compound; symmetry; theory; log moment slope with log volume; hydrostatic bulk modulus [GPa]
G-phase Ni16Sc6Ge7; -; r²SCAN; 1.86; 161
tetragonal GaMnCr; I4mm, #107; r²SCAN; 0.90; 88.9